With HSE06, we obtain for Be7Mg5La6P6N24 (space group P1, no. 1) a magnetization M of 0.00 μ_B/atom. Calculations on the (001) face of Be3ZnCd4S8 (space group Pc, no. 7) with r2SCAN+rVV10 yield a surface energy of 0.61 J/m^2. With r2SCAN, we obtain for a neutral vacant O site in ThGeO4 (space group I4_1/amd, no. 141) a vacancy-induced Δμ_tot of 0.00 μB. Calculations on the (010) face of Fe7ZnSi4O16 (space group P2_1/c, no. 14) with r2SCAN+U yield a cation-site H2O adsorption energy of -1.07 eV, a cation-site NH3 adsorption energy of -1.28 eV and a relative energy of adsorption ΔEad(H2O) − ΔEad(NH3) at a surface metal or metalloid ion of 0.21 eV. With r2SCAN, we obtain for ordered Ta7Te3.5Se9.5 (space group R3, no. 146) a mean atomic volume of 23.2 Å3/atom. Calculations on Ta2LaCsO7 (space group Pmc2_1, no. 26) with r2SCAN yield a magnetization M of 0.00 μ_B/atom. With r2SCAN, we obtain for Ta2CaO4 (space group Cmcm, no. 63) a mean atomic volume of 11.9 Å3/atom. With HSE06, we obtain for ordered Zn2Ga0.5Al2.5S6 (space group P1, no. 1) a calculated band gap Eg of 3.87 eV.